DFT results

compound & symmetry & system & functional & remark & result \\
\hline
cubic BAs & - & Li at an interstitial site (Li_i) & DFT (r2SCAN) & - & Q_Bader(Li), q = +1 0.84 e \\
tetragonal GeO2 & - & Li at an interstitial site (Li_i) & DFT (r2SCAN) & - & Q_Bader(Li), q = +1 0.87 e \\
(100) surface of LiF & - & top Li atom (originally bonded to 5 F) carrying 2 CO, simulation cell with a 1.18 nm² cross-section parallel to the surface & r2SCAN+rVV10 & a state may be metastable & Bader charge of the Li atom 0.90 e; total Bader charge of the ligands -0.01 e; outward displacement of the Li atom 1.61 Å; d_min(Li–surface) 1.79 Å; number of unbroken bonds between the Li atom and the surface 2 \\
cubic Sc2O3 & - & Li at an interstitial site (Li_i) & DFT (r2SCAN) & - & Q_Bader(Li), q = +1 0.86 e \\
zinc-blende AlAs & F-43m & Li on Al's site & DFT (r2SCAN) & - & Q_Bader(Li), q = -2 0.85 e \\
ZrSiO4 & I41/amd & Li at an interstitial site (Li_i) & DFT (r2SCAN) & - & Q_Bader(Li), q = +1 0.87 e \\
substrate-free 1L 2H-MoTe2 containing an intralayer Li interstitial & - & - & hybrid DFT (HSE06) & the same atoms are lower as another defect; such sites, shapes and spins missed their lab check & Bader charge of the Li atom in charge state -1 0.80 e; d(Li–Mo) to the nearest neighbour at q = -2 2.38 Å; Bader charge of the Li atom in charge state -2 0.80 e \\
Si2ON2 & Cmc21 & Li at an interstitial site (Li_i) & DFT (r2SCAN) & this charge state isn't settled & Q_Bader(Li), q = +1 0.92 e; Q_Bader(Li), q = -1 0.89 e; Q_Bader(Li), q = -3 0.90 e \\
ZnInGaO4 & R3m & Li substituting for Ga (LiGa) & DFT (r2SCAN) & this charge state isn't settled & Q_Bader(Li), q = +1 0.89 e \\
wurtzite CdS & P63mc & Li substituting for Cd (LiCd) & r2SCAN+rVV10 & - & Q_Bader(Li), q = +1 0.88 e; Q_Bader(Li), q = -1 0.89 e \\
bixbyite In2O3 & Ia-3 & interstitial Li & DFT (r2SCAN) & - & Q_Bader(Li), q = +1 0.87 e \\
B-Ta2O5 & C2/c & Li substituting for Ta (LiTa) & DFT (r2SCAN) & this charge state isn't settled & Q_Bader(Li), q = +2 0.90 e; Q_Bader(Li), q = +1 0.90 e; Q_Bader(Li), q = 0 0.90 e; Q_Bader(Li), q = -1 0.91 e; Q_Bader(Li), q = -4 0.91 e \\
tungstenite (WS2) & P63/mmc & Li substituting for W (LiW) & r2SCAN+rVV10 & this charge state isn't settled & Q_Bader(Li), q = -1 0.88 e; Q_Bader(Li), q = -2 0.88 e; Q_Bader(Li), q = -3 0.88 e \\
monoclinic As2Te3 & - & Li at an interstitial site (Li_i) & r2SCAN+rVV10 & - & Q_Bader(Li), q = +1 0.88 e \\
wurtzite GaN & P63mc & Li on Ga's site & DFT (r2SCAN) & - & Q_Bader(Li), q = -2 0.87 e \\